DFT results

Pt3SSe2Te3 [P3m1, trigonal] by HSEsol => calculated bandgap energy 0.00 eV
ordered Cs0.5K0.5Te0.5Se0.5 [P3m1, trigonal] by HSE06 => density ρ 3.475 g/cm3, average nearest-neighbor distance 3.090 Å, a 5.583 Å, mean distance d_avg of the 6 nearest atoms from the K site 3.475 Å
Sn3SiS4Se4 [P2/m], -0.75% biaxial strain in the (100) plane by PET-OMAD-S+D3(BJ) (machine-learned potential) (remark: doubtful: it relaxed to a cell whose proportions differ from the given one's by over 8%) => V/N 21.3 A^3/atom
Ta3Pb [I-42m, tetragonal], (110) plane strained biaxially by -1.5% by SevenNet-l3i5 (machine-learned potential) => V/N 19.9 A^3/atom